{"formula": "(10-10)-oriented wurtzite MgO surface", "case": "film 11.5 angstroms in thickness", "xc": "SevenNet-l3i5 (machine-learned potential)", "surface energy [J/m2]": 1.2, "observed": "MgO (Fm-3m): mean surface energy 1.2 J/m² (approximate)"}
{"formula": "(311)-oriented Rh surface", "case": "film 12.5 angstroms in thickness", "xc": "PBEsol", "work function [eV]": 4.9, "observed": "Rh (Fm-3m): work function 4.65 eV"}
{"formula": "Co3ZrB2", "sg": "P6/mmm, hexagonal", "xc": "AM05", "density of states within about 0.4 eV of the Fermi level [states/eV per atom]": 0.567}
{"formula": "Al4CuNi3", "sg": "Cmmm, orthorhombic", "xc": "PBEsol", "theoretical band gap [eV]": 0.0}
{"formula": "S-phase Al2CuMg", "case": "Au(Cu) center, substituted fraction x = 1/8", "xc": "r2SCAN", "density of states within about 0.4 eV of the Fermi level [states/eV per atom]": 0.254}
{"formula": "RuNi2AgAl4", "sg": "P4/mmm", "xc": "LDA", "lattice constant a [Å]": 4.147, "lattice constant c [Å]": 5.949}
{"formula": "CdZnTe2", "sg": "P-4m2", "xc": "PBE", "lattice constant a [Å]": 4.509, "lattice constant c [Å]": 6.444, "density [g/cm³]": 5.488, "mean distance to the nearest neighbour [Å]": 2.736, "mean distance from Te to its 4 nearest neighbours [Å]": 2.773}
{"formula": "PtSnTe4", "sg": "Imma, orthorhombic", "xc": "PET-MAD-S 1.6 (machine-learned potential)", "shear modulus (Hill average) [GPa]": 15.82, "Young's modulus (Hill average) [GPa]": 39.65, "Poisson's ratio (Hill average)": 0.253, "longitudinal speed of sound in a polycrystal [km/s]": 2.575, "transverse speed of sound in a polycrystal [km/s]": 1.480, "elastic Debye temperature [K]": 154.8}